Simulation summary

[HSEsol] tetragonal Ru-Rh-Ga compound RuRh4Ga5 (space group #123), in the unit cell of RuRh4Al5: near-Fermi-level density of states (DOS, window half-width ≈ 0.2 eV) = 0.176 states/eV per atom
[r2SCAN meta-GGA] monoclinic Sn3SSe2 (space group #15): density = 5.748 g/cm³, nearest-neighbor distance averaged over all atoms = 2.923 angstrom, a-axis lattice constant = 7.267 angstrom, cell length b = 12.65 angstrom, c lattice constant = 7.287 angstrom, conventional-cell β = 109.6 °